First-principles data

Within PET-OMAD-S (machine-learned potential), W₃Si₄ [I4/mmm] is found to have a VRH shear modulus G of 153.5 GPa, a polycrystalline Young's modulus (Hill) of 374.9 GPa, a C11 of 351.8 GPa, a C12 of 165.2 GPa, a C13 of 136.2 GPa and a C33 of 439.4 GPa.
Within SCAN+rVV10, CH₇N₇O₄ [Pc] (1.5 GPa) is found to have a calculated direct band gap of 2.068 eV.
Within DFT (PBEsol), K2NaLaF6 [I4/m] (+1.5% biaxial strain in the (001) plane) is found to have a volume of 18.1 Å³/atom.
Within optPBE-vdW, HfZr2S5Te [P1] (+2% biaxial strain in the (001) plane, other dimensions held) (remark: doubtful) is found to have a me* of 0.74 mₑ.
MoRuCoAl [Pmmm] (lattice fixed to that of TaRuCoAl) was studied in hybrid DFT (HSE06), where its net spin moment equals 0.50 μ_B/atom.
Within DFT (r2SCAN), Mn2Ru5Co [P3m1] (on the lattice of Mn2Fe5Co) is found to have a DOS near EF (about ±0.2 eV) of 0.779 states/eV per atom.
TiNb₅Co₄Ni₂ [Imm2] was studied in DFT (PBEsol), where its E_form equals -0.20 eV atom⁻¹.
Within hybrid DFT (HSE06), beryllium diphosphide [P2₁/c] (5 GPa) is found to have a volume of 15.3 Å³/atom.